First-principles data

formula & space group & system & method & calculated direct band gap [eV] & observed \\
\hline
CaCl2 (calcium dichloride) & Fm-3m, #225 & (311) face, 10.0 Å slab & HSE06@PBE & 6.646 & bulk CaCl2 (Pnnm): band gap 10.5 eV (single crystal, XPS and quantum yield) \\